(11-20) Hf4C3 surface (No. 166), 8.2 Å film by HSE06 hybrid DFT → DOS within ~0.2 eV of EF 0.300 states/eV per atom
In4GaAlSb6 (No. 25), Cd substitutional on In (CdIn) (site 2 of 4), 1 in 8 by r2SCAN meta-GGA → DOS within ~0.4 eV of EF 0.397 states/eV per atom